1. InGaZnO₄ quenched into the amorphous state at 270 K ps⁻¹, 9 O atoms (those within 4 Å of the defect) at an O vacancy holding one H (charge +1; as H on metal; the missing O was bonded to 2 In and 1 Ga; nearest metals Ga at 1.5 Å, In at 2.2 Å, In at 2.7 Å, Ga at 3.5 Å and Ga at 3.6 Å): DFT (r2SCAN) (remark: not checked against measurements; a learned potential made the glass; without the cell's charged background, about 0.2 eV higher per unit of positive charge) mean initial-state O 1s binding-energy shift (relative to the same atoms without the defect) 0.01 eV
2. Al atom occupying an W site in amorphous WN, unweighted average over sites: PBEsol on r2SCAN geometries (remark: not checked against measurements; a learned potential made the glass) substitution energy (against bulk Al and bulk W) -0.38 eV